Within DFT (r2SCAN), hexagonal Nb2Si [P-62m] is found to have a bare intraband plasma frequency ħω_p of 2.91 eV, an unscreened plasma energy (minimum over polarisation directions) of 2.41 eV, a lowest plasmon energy ħω_pl of 20.05 eV, a solar energy absorption of an opaque layer of 43 %, a luminous transmittance T_lum for a 10 nm thin film of 14 % and a hyperbolic bandwidth of 0.00 eV.

tetragonal AgGa4Y5 [P4/mmm] was studied in DFT (r2SCAN), where its bare intraband plasma frequency ħω_p equals 3.01 eV, its unscreened plasma energy (minimum over polarisation directions) equals 1.89 eV, its lowest plasmon energy ħω_pl equals 13.24 eV, its −ε′/ε″ (633 nm) equals 0.11, its solar energy absorption of an opaque layer equals 40 % and its luminous transmittance T_lum for a 10 nm thin film equals 18 %.

Within DFT (r2SCAN), tetragonal Ca5La [P4/mmm] is found to have a bare intraband plasma frequency ħω_p of 2.50 eV, an unscreened plasma energy (minimum over polarisation directions) of 2.01 eV, a lowest plasmon energy ħω_pl of 4.28 eV, a transparency window width above the plasmon energy of 0.00 eV, a −ε′/ε″ (633 nm) of 1.4 and a solar energy absorption of an opaque layer of 31 %.

Within DFT (r2SCAN), tetragonal HfIr4Si3Y2 [P-4m2] is found to have a bare intraband plasma frequency ħω_p of 3.19 eV, an unscreened plasma energy (minimum over polarisation directions) of 2.59 eV, a lowest plasmon energy ħω_pl of 18.76 eV, a solar energy absorption of an opaque layer of 52 %, a luminous transmittance T_lum for a 10 nm thin film of 30 % and a hyperbolic bandwidth of 0.00 eV.